Compound, Space group, Case, Method, Formation energy [eV per atom]
ReCoBe4, F-43m, -, GGA-PBE, -0.2
AgScSe₂, No. 166, spin-restricted, r²SCAN+rVV10, -1.2